- loss of one O atom from adsorbed CHCC(O)CHCHCC to the Rh(100) surface, leaving CHCCCHCHCC* and O*: rev-vdW-DF2 C–O distance in the transition state, breaking bond 2.04 Å, magnitude of the imaginary frequency at the transition state in the rigid-slab approximation 361 cm⁻¹, net charge on the adsorbate at the saddle point (Bader partitioning) -1.38 e, change in forward activation energy on including zero-point energy -0.08 eV